Calculated properties

In experiments on InTe (I4/mcm), the formation enthalpy is -17.2 kcal/mol (298 K). Calculations on InTe (R3m) with r²SCAN+D3(BJ) (remark: doubtful: it includes the strain energy of another functional's geometry) yield a ΔHf of -0.45 eV/atom.
Calculations on trigonal ordered Sc0.5Al0.5N (P3m1) with GW (G₀W₀@PBE) yield a calculated energy band gap of 4.46 eV.